rev-vdW-DF2 run on Pt(CH3)3Cp adsorbed on Si-terminated PtSi(011) (axes b < a < c) (remark: this method missed its lab check on binding energies) finished: Gibbs free energy change on adsorption (harmonic) at 200 °C and 10 Pa = 0.56 eV, Gibbs free energy change on adsorption (harmonic) at 300 °C and 10 Pa = 0.84 eV, Gibbs free energy change on adsorption (harmonic) at 400 °C and 10 Pa = 1.12 eV